DFT results

According to DFT (PBEsol), Mg$_2$AgPtSb$_2$ (space group No. 115) has a volume of 22 Å³ per atom.
According to DFT (PBEsol), PbMg$_4$Te$_2$SSe$_2$ (space group No. 8) has a density of 5.302 g/cm³, a mean distance to the nearest neighbour of 2.759 Å, a lattice constant a of 13.47 Å, a lattice constant b of 4.038 Å, a lattice constant c of 9.927 Å and a β of the conventional cell of 119.6 °.
At the PET-OMat-S+D3(BJ) (machine-learned potential) level, MgCd$_2$ZnS$_4$ (space group No. 111) shows a bulk modulus of 62 GPa.
At the DFT-LDA level, Ir$_5$Ru$_3$ (space group No. 123) shows a theoretical band gap of 0.0 eV.
At the rVV10 level, ReMoS$_3$Te (space group No. 156) (pressure: 6 GPa) shows a volume of 18 Å³ per atom.
According to PET-OMat-S (machine-learned potential), LaInSe2 (space group Pmn21) has a volume of 27 Å³ per atom.
At the BLYP level, MgMoAu$_2$ (space group No. 123) (lattice parameters set to MgMoIr$_2$ values) shows a density of states within about 0.2 eV of the Fermi level of 0.463 states/eV per atom and a mean Fermi velocity of 5.280 10⁵ m/s.
According to HSE06+D3(BJ), BiSF (space group No. 62) has a volume of 18 Å³ per atom.
At the LAK level, CdPdNiIn (space group No. 216) (lattice parameters set to MgPdNiIn values) shows a theoretical band gap of 0.0 eV.
According to PBEsol on HSE06 bands + SOC, AlBP2 (space group Pmn21) (+2.4% uniaxial strain along [001]) has an electron mobility at 300 K (mean over directions) of 177.6 cm²/(V s), an electron mobility at 300 K (along the stress) of 65.36 cm²/(V s), an electron mobility at 300 K (across the stress, on average) of 233.7 cm²/(V s), a hole mobility at 300 K (mean over directions) of 307.7 cm²/(V s), a hole mobility at 300 K (along the stress) of 141.5 cm²/(V s) and a hole mobility at 300 K (across the stress, on average) of 390.8 cm²/(V s).
According to PET-MAD-S 1.6+D3(BJ) (machine-learned potential), MgCdSSe (space group P3m1) has a volume of 25 Å³ per atom.
According to r2SCAN meta-GGA, CaMo$_2$O$_5$ (space group No. 11) (+1.5% (100) biaxial strain) has a lowest optical phonon at the zone centre (negative if imaginary) of -92.49 cm⁻¹.